First-principles data

VCoP (space group Pnma, orthorhombic)
functional: DFT (r2SCAN)
Young's modulus of elasticity: 353 GPa